{"compound": "HfMnAuRh", "space_group": "F-43m", "system": "fixed HfMnRuRh cell", "method": "SCAN", "DOS near E_F (about ±0.2 eV) [states/eV per atom]": 0.545, "average electron speed at the Fermi level [10⁵ m/s]": 6.264, "spin polarisation in the vicinity of the Fermi level [%]": -17.01, "maximum local spin moment [μ_B]": 4.074}
{"compound": "L12 tantalum trialuminide", "method": "GGA-PBEsol", "DOS near E_F (about ±0.2 eV) [states/eV per atom]": 0.548, "average electron speed at the Fermi level [10⁵ m/s]": 5.692, "G_VRH [GPa]": 64.47, "polycrystalline Young's modulus (Hill) [GPa]": 166.4, "second-order elastic constant C11 [GPa]": 183.5, "second-order elastic constant C12 [GPa]": 106.6}
{"compound": "zinc silicon arsenide (ZnSiAs2)", "space_group": "R3m", "system": "at 6 gigapascals", "method": "LDA", "DOS near E_F (about ±0.2 eV) [states/eV per atom]": 0.131}
{"compound": "BaCaPd", "space_group": "P2_1/m", "method": "HSE06", "DOS near E_F (about ±0.2 eV) [states/eV per atom]": 0.421, "G_VRH [GPa]": 9.46, "polycrystalline Young's modulus (Hill) [GPa]": 24.24, "Poisson's ratio (Hill)": 0.281, "longitudinal wave speed c_L in a polycrystal [km/s]": 2.753, "transverse acoustic velocity v_T in polycrystalline form [km/s]": 1.520}
{"compound": "CoPt2Si6", "space_group": "P-3m1", "method": "SCAN", "DOS near E_F (about ±0.2 eV) [states/eV per atom]": 0.166}
{"compound": "RuSn2", "space_group": "I4/mcm", "system": "(100) biaxial strain, ε = -1.6%", "method": "GGA-PBEsol", "DOS near E_F (about ±0.2 eV) [states/eV per atom]": 0.677, "E_strain [meV/atom]": 8.042, "mean in-plane stress σ_∥ (positive = tensile) [GPa]": -4.298}
{"compound": "NiAg", "space_group": "R-3m", "method": "AM05", "DOS near E_F (about ±0.2 eV) [states/eV per atom]": 1.184, "average electron speed at the Fermi level [10⁵ m/s]": 2.514, "spin polarisation in the vicinity of the Fermi level [%]": -68.19, "maximum local spin moment [μ_B]": 0.528}
{"compound": "InB3Sb4", "space_group": "Cm", "method": "AM05", "DOS near E_F (about ±0.2 eV) [states/eV per atom]": 0.102}
{"compound": "B1 niobium carbide", "system": "+5.4% shear, axes [110] and [001]", "method": "GGA-PBEsol", "DOS near E_F (about ±0.2 eV) [states/eV per atom]": 0.362, "average electron speed at the Fermi level [10⁵ m/s]": 8.005, "E_strain [meV/atom]": 17.34, "shear stress [GPa]": 9.524}
{"compound": "Rb2NbCl6", "space_group": "Fm-3m", "method": "LDA", "DOS near E_F (about ±0.2 eV) [states/eV per atom]": 0.892}
{"compound": "TaRhPtZn", "space_group": "I-4m2", "method": "BEEF-vdW", "DOS near E_F (about ±0.2 eV) [states/eV per atom]": 0.396, "average electron speed at the Fermi level [10⁵ m/s]": 2.858}
{"compound": "NbAgCo3Ni", "space_group": "R3m", "method": "r²SCAN", "DOS near E_F (about ±0.2 eV) [states/eV per atom]": 0.808, "spin polarisation in the vicinity of the Fermi level [%]": -31.99, "maximum local spin moment [μ_B]": 1.658}
{"compound": "ZrPtGe", "space_group": "P63mc", "method": "LDA+SOC", "DOS near E_F (about ±0.2 eV) [states/eV per atom]": 0.259}
{"compound": "CaAg2Ge2", "space_group": "I4/mmm", "method": "optB88-vdW", "DOS near E_F (about ±0.2 eV) [states/eV per atom]": 0.295}
{"compound": "PdPtAgGa", "space_group": "I4/mmm", "system": "(001)-plane biaxial strain: +2%, cell clamped out of plane", "method": "GGA-PBEsol", "DOS near E_F (about ±0.2 eV) [states/eV per atom]": 0.291, "E_strain [meV/atom]": 13.09, "mean in-plane stress σ_∥ (positive = tensile) [GPa]": 6.591}
{"compound": "Sc6TaNbO2", "space_group": "Fm-3m", "method": "GGA-PBEsol", "DOS near E_F (about ±0.2 eV) [states/eV per atom]": 1.196}
{"compound": "SrPdSi", "space_group": "P6_3/mmc", "method": "GGA-PBEsol", "DOS near E_F (about ±0.2 eV) [states/eV per atom]": 0.920, "unscreened plasma energy averaged over polarisation directions [eV]": 5.242, "intraband plasma frequency ω_p (E ∥ ab) [eV]": 6.266, "unscreened plasma frequency along c [eV]": 1.977, "directionally averaged resistivity–mean free path product [10⁻¹⁶ Ω m²]": 10.22, "product of resistivity and electron mean free path in the ab plane [10⁻¹⁶ Ω m²]": 7.367}
{"compound": "TaNi2Al", "space_group": "Fm-3m", "system": "(001) biaxial strain, ε = +1%", "method": "v2-sregTM", "DOS near E_F (about ±0.2 eV) [states/eV per atom]": 0.575, "average electron speed at the Fermi level [10⁵ m/s]": 3.567}
{"compound": "Si2CGe", "space_group": "P6_3mc", "system": "(0001) biaxial strain, ε = -1.5%", "method": "HSE06", "DOS near E_F (about ±0.2 eV) [states/eV per atom]": 0.143}
{"compound": "WGe", "space_group": "P2_13", "system": "-4.5% [111] uniaxial strain, lateral dimensions fixed", "method": "r²SCAN", "DOS near E_F (about ±0.2 eV) [states/eV per atom]": 0.556, "E_strain [meV/atom]": 42.42, "applied uniaxial stress (σ > 0 for tension) [GPa]": -20.60}
{"compound": "SrPtCuZn", "space_group": "R3m", "method": "r²SCAN+D3(BJ)-ATM", "DOS near E_F (about ±0.2 eV) [states/eV per atom]": 0.353, "average electron speed at the Fermi level [10⁵ m/s]": 6.568}
{"compound": "alpha-titanium", "space_group": "P6_3/mmc", "system": "(10-10) biaxial strain, ε = +1.2%", "method": "AM05", "DOS near E_F (about ±0.2 eV) [states/eV per atom]": 1.165, "average electron speed at the Fermi level [10⁵ m/s]": 2.635, "E_strain [meV/atom]": 2.607, "mean in-plane stress σ_∥ (positive = tensile) [GPa]": 2.334}
{"compound": "ordered In0.5Al0.5P0.5Sb0.5", "space_group": "R3m", "system": "(0001) biaxial strain, ε = -2.4%", "method": "WC", "DOS near E_F (about ±0.2 eV) [states/eV per atom]": 0.128}
{"compound": "Ta2CN", "space_group": "P3m1", "system": "(0001)-plane biaxial strain: -3%, cell clamped out of plane", "method": "r²SCAN", "DOS near E_F (about ±0.2 eV) [states/eV per atom]": 0.513, "average electron speed at the Fermi level [10⁵ m/s]": 3.968, "E_strain [meV/atom]": 39.01, "mean in-plane stress σ_∥ (positive = tensile) [GPa]": -16.25}
{"compound": "BaHgSbH", "space_group": "P4/nmm", "system": "fixed BaHgAsH cell", "method": "HSE06", "remark": "doubtful: it relaxed to a cell whose proportions differ from the given one's by over 8%", "DOS near E_F (about ±0.2 eV) [states/eV per atom]": 0.072}
{"compound": "HfAu4", "space_group": "I4/m", "method": "AM05", "DOS near E_F (about ±0.2 eV) [states/eV per atom]": 0.262}
{"compound": "W3Rh", "space_group": "Pm-3n", "method": "AM05", "DOS near E_F (about ±0.2 eV) [states/eV per atom]": 1.088}
{"compound": "AuPt2Zn", "space_group": "I-4m2", "system": "(001) biaxial strain, ε = -3%", "method": "GGA-PBEsol", "DOS near E_F (about ±0.2 eV) [states/eV per atom]": 0.715, "average electron speed at the Fermi level [10⁵ m/s]": 3.932, "E_strain [meV/atom]": 14.91, "mean in-plane stress σ_∥ (positive = tensile) [GPa]": -5.294}
{"compound": "Ti4IrZn", "space_group": "P4/mmm", "method": "GGA-PBEsol", "DOS near E_F (about ±0.2 eV) [states/eV per atom]": 0.670, "G_VRH [GPa]": 75.68, "polycrystalline Young's modulus (Hill) [GPa]": 194.8, "second-order elastic constant C11 [GPa]": 252.1, "second-order elastic constant C12 [GPa]": 103.9, "second-order elastic constant C13 [GPa]": 125.7}
{"compound": "TiWCAs", "space_group": "P-6m2", "method": "SCAN", "DOS near E_F (about ±0.2 eV) [states/eV per atom]": 0.367}
{"compound": "Hf6N2O", "space_group": "P-31m", "system": "at 7.5 gigapascals", "method": "r²SCAN+rVV10", "DOS near E_F (about ±0.2 eV) [states/eV per atom]": 0.620}
{"compound": "Mn2CoGa", "space_group": "F-43m", "method": "rSCAN", "DOS near E_F (about ±0.2 eV) [states/eV per atom]": 0.243, "average electron speed at the Fermi level [10⁵ m/s]": 6.902, "spin polarisation in the vicinity of the Fermi level [%]": 72.34, "maximum local spin moment [μ_B]": 3.619}